Calculated properties

Task: estimate the hybrid DFT (HSE06) result for O-site vacancy in 14:1 In:W amorphous oxide (cation atomic ratio) (mean over 3 sites with 2 In around the O site, Fermi level at the conduction band minimum, against ½O2) (remark: a learned potential made the glass; not checked against measurements; single trapped electrons weren't searched, and may be lower in hybrids; some of its traps are shallow in r2SCAN, and may ionise in a larger cell; at some sites another trap is over 1 eV lower).
Answer: energy of formation for charge state 0 4.51 eV

Task: estimate the DFT (r2SCAN) result for S substituting for Ni at the coincidence interface of Si-terminated NiSi2(111) with O-terminated α-quartz SiO2(0001) (one solute atom per 0.88 nm², matched at 7:4 surface cells, rotated by 19.1°, SiO2 strained by 2.4% and 2.4%) (remark: this method missed its lab check; an idealized interface, with no sites tried inside the SiO2; the partner has distorted; may depend strongly on the coverage; the conductor would break within itself first; the bare oxygen-rich face may have a lower form).
Answer: effect of solute on work of separation, per solute atom, Rice-Wang (positive = cohesion-enhancing, negative = embrittling), NiSi2-side fracture surface carrying the solute -0.85 eV and shift in the work of separation per unit interface area due to segregation, for cleavage leaving the solute on NiSi2 -0.15 J m-2